Computed values

| crystal | functional | remark | migration energy of the Se–vacancy pair on Ag sites along [001] [eV] | migration energy of the Se–vacancy pair on Ag sites along [13̄0] [eV] | migration activation energy Em of interstitial(cy) Se parallel to [13̄0] [eV] |
|---|---|---|---|---|---|
| Se diffusion within the Σ5 symmetric tilt grain boundary with (310) boundary plane and [001] tilt axis in fcc Ag | DFT (PBEsol) | the same calculation in r2SCAN missed its lab check | 0.49 | 0.86 | 0.63 |